bare Ru(0001), ordered monolayer of the phosphonic acid C11H26NO3P (R-PO(OH)2 → RPO3H* + ½ H2, R = 11-aminoundecyl), 3.17 molecules per nm², 1 per cell by r2SCAN+rVV10 on rev-vdW-DF2 geometries (remark: not checked against measurements) -> energy of reaction per attached molecule starting from the unfunctionalised substrate and the gas (negative if downhill) -3.18 eV, work function of the bare surface 5.17 eV
one Mg atom on suspended single-layer 1H-MoSe₂ with a vacancy cluster of one Mo plus its six nearest-neighbour Se atoms by r2SCAN+rVV10 (remark: not checked against measurements; the empty opening is metastable; the atom falls into the opening, which then holds it; a hop in from further out wasn't calculated; leaving the opening costs more) -> barrier to cross the sheet from its landing position 0.00 eV